| compound | space group | case | functional | result |
|---|---|---|---|---|
| CaAuPtGe$_2$ | I-4m2, No. 119 | - | DFT-PBEsol | density of states within about 0.2 eV of the Fermi energy 0.426 states/eV per atom; direction-averaged ω$_p$ 5.559 eV; intraband plasma energy for polarisation parallel to the basal plane 5.394 eV; c-axis unscreened plasma energy 5.874 eV; orientationally averaged ρλ figure of merit 12.38 10⁻¹⁶ Ω m²; resistivity–mean free path product in the basal plane 12.35 10⁻¹⁶ Ω m² |
| MgCdSn$_2$P$_2$As$_2$ | P1, No. 1 | - | DFT-HSE06 | ΔH$_f$ -0.29 eV atom⁻¹ |
| AgHg$_2$InTeSe$_3$ | Cm, No. 8 | - | LC-ωPBE | mixing energy relative to AgHg$_2$InSe$_4$ and AgHg$_2$InTe$_4$ in the I-42m structure 7.390 meV/atom |
| In2Ga2N3Sb | R3m | at 8 GPa | DFT-HSE06 | V/N 16.1 Å3/atom |
| Mo$_2$IrSi$_3$ | P4/mmm, No. 123 | biaxial ε$_∥$ = +1%, (110) plane | HSE03 | wavenumber of the lowest-lying optical phonon at the Brillouin zone centre (negative if imaginary) 37.40 1/cm |
| LaCuO$_2$ | P6$_3$/mmc, No. 194 | biaxial ε$_∥$ = +0.5%, (0001) plane | SCAN | calculated lowest direct bandgap 2.804 eV |
| InAl$_3$P$_2$As$_2$ | R3m, No. 160 | - | SOGGA | ⟨ε$_∞$⟩ 9.725; static refractive index n(0) averaged over directions 3.118; birefringence (n$_e$ − n$_o$) 0.019 |
| CoGa | R-3m, No. 166 | - | DFT-PBEsol | highest Gamma-point phonon wavenumber of the calculated cell 258.5 1/cm; Hill-averaged Poisson ratio 0.333; aggregate compressional wave velocity V$_P$ 5.703 km/s; transverse sound velocity v$_t$ of the polycrystalline aggregate 2.851 km/s; θ$_D$^el 422.5 K |